Computed values

hybrid DFT (HSE06) predicts that CuIr4 in I4/m has a heat of formation of 0.08 eV per atom.

DFT (r2SCAN) gives Ga6Ni6Hf in C2/m a density of electronic states g(E) within roughly 0.4 eV on either side of the Fermi level of 0.562 states/eV per atom.

DD-RSH-CAM predicts that the neutral Mg vacancy (3-fold site) in Al2Mg2CaN4 in Cm (27-atom supercell) (remark: doubtful) has a calculated maximum bandgap in the neighbourhood of the Fermi energy of 1.178 eV.

DFT (PBEsol) predicts that Sn substituting for Ta (site 2 of 2) in LaLuTa2O8 in P2 (1 in 4) has a total spin moment per cell of 1 μB and a largest on-site spin moment of 0.213 μB.

DFT (PBEsol) predicts that Mn2CaSb2(11-20) in P-3m1 (6.3 Å thick film) (remark: not the ground state) has a density of electronic states g(E) within roughly 0.2 eV on either side of the Fermi level of 0.686 states/eV per atom, a near-EF spin polarization of -11.63 % and a largest on-site spin moment of 2.936 μB.

hybrid DFT (HSE06) gives a thin film exposing the (110) face of Sn2In3Au3 (~10 Å slab cut parallel to {110} of the tetragonal parent structure, with Ag occupying the outermost In sites) a work function Φ of 4.29 eV.

DFT (PBEsol) predicts that Rh4CoNi5 in C2/m has a longitudinal wave velocity of the polycrystalline aggregate of 6.061 km/s, a shear sound speed (polycrystalline) of 3.267 km/s and a θD^el of 477.2 K.

DFT (PBEsol) predicts that a neutral O vacancy (site 1 of 3) in K2TaNbO6 in Imm2 (30-atom cell, from the pure elements) has a defect formation energy of 5.39 eV.

DFT (PBEsol) gives the neutral Pd vacancy in GaPdRhMg in F-43m (pure-element reservoirs, 32-atom supercell) a defect formation energy of 1.42 eV.

DFT-LDA gives RhKSe2 in R-3m a calculated maximum bandgap in the neighbourhood of the Fermi energy of 0.608 eV and a calculated electronic gap between occupied and empty levels of 0.608 eV.

DSH predicts that the neutral Al vacancy (next to 1 As and 3 P) in Al3GaP2As2 in P3m1 (32-atom supercell) has a calculated maximum bandgap in the neighbourhood of the Fermi energy of 1.566 eV and a calculated electronic gap between occupied and empty levels of 0.000 eV.

DFT-LDA predicts that the neutral Bi vacancy (site 2 of 2) in SnGeBi2Te5 in R3m (pure-element reservoirs, 36-atom supercell) (remark: doubtful: it includes the strain energy of another functional's geometry) has a defect formation energy of 2.00 eV.